## Cs2TlTiBr6 (I4/mmm), Se substituting for Br, 1 in 18
DFT-PBEsol results
net spin magnetic moment per cell: 2 Bohr magnetons
maximum local spin moment: 0.771 Bohr magnetons

## trigonal GaKPH (P3m1)
DFT-PBEsol results
Voigt–Reuss–Hill shear modulus: 26.34 GPa
VRH-averaged elastic modulus E: 64.45 GPa
elastic modulus C11: 106.0 GPa
elastic modulus C12: 28.31 GPa

## tetragonal Zn₆BaSi₂ (P4/mmm)
optPBE-vdW results
average DOS within approximately ±0.4 eV of the Fermi level: 0.284 states/eV per atom

## monoclinic ordered ZrSe₁.₅Te₀.₅ (Cc), two-dimensional (2D) nanosheet, layer count 1
r2SCAN+D3(BJ) results
heat of formation: -1.4 eV atom⁻¹

## orthorhombic Pt₁₃Rh₃ (Amm2), neutral platinum monovacancy (V_Pt) (site 2 of 7), Rh-rich case, periodic cell with 32 atoms
DFT-r2SCAN results
defect formation enthalpy ΔHf: 0.9 eV

## tetragonal FeMn₄Hf₅ (P4/mmm), (110) face, 8.8 Å thick film
SevenNet-0 (machine-learned potential) results
surface energy γ: 2.2 J/m²

## InGaAl2P4 (I-42m)
DFT-HSE06 results
computed minimum direct band gap: 2.437 eV

## orthorhombic Cu₉Ag (Cmmm), neutral copper monovacancy (V_Cu) (site 3 of 5), calculated in a cell of 50 atoms
r2SCAN+SOC results
average DOS within approximately ±0.4 eV of the Fermi level: 0.274 states/eV per atom

## tetragonal Cd₂Cu₉Ca (P4/mbm), (100) face, 12.4 Å thick film
r2SCAN+SOC results
computed band gap: 0.0 eV

## rhombohedral Ga₄PdRh₂Y (R-3m), (11-20) face, 10.5 Å thick film
DFT-HSE06 results
remark: doubtful: it includes the strain energy of another functional's geometry
surface energy γ: 1.4 J/m²

## monoclinic Nb₂PdS₆ (C2/m)
DFT-r2SCAN results
average DOS within approximately ±0.2 eV of the Fermi level: 0.138 states/eV per atom

## Hf2SiAsTe2 (P-4m2), sheet, 2 layers
HSE06+D3(BJ) results
vacuum work function: 4.5 eV

## tetragonal Co₂CaSi₂N (I4/mmm), (100) face, 7.4 Å thick film
DFT (LDA) results
remark: doubtful: it includes the strain energy of another functional's geometry
surface energy γ: 2.1 J/m²

## tetragonal AlGa₂ZnBa (I-4m2), neutral native aluminum interstitial (Alᵢ), 25-atom cell, μi = μi(pure element)
DFT-HSE06 results
remark: doubtful: it includes the strain energy of another functional's geometry
defect formation enthalpy ΔHf: 2.4 eV

## monoclinic CoFe₃Li₄O₈ (C2/m)
r2SCAN+rVV10 results
average DOS within approximately ±0.4 eV of the Fermi level: 0.203 states/eV per atom
electron spin polarization in an energy window around EF: -20.96 %
maximum local spin moment: 3.850 Bohr magnetons

## tetragonal Ni₃Ti₅ (P4/mmm)
DFT-PBEsol results
volume: 14 Å³ per atom